Calculated properties

* reactant adduct in the vapor-phase ligand-exchange step ScBr3 + GeH4 → ScHBr2 + GeH3Br, singlet: ωB97X-D3(BJ) Sc–Br separation for the bond that undergoes scission in the reaction 2.43 Å, Mayer bond order for the scandium–bromine bond that undergoes cleavage in the reaction 1.06, Ge–H separation for the bond that undergoes scission in the reaction 1.57 Å, Mayer bond order for the germanium–hydrogen bond that undergoes cleavage in the reaction 0.70, Sc-H bond distance (bond that forms during the reaction) 2.08 Å, bond order (Mayer) of the Sc–H bond formed on going from reactants to products 0.25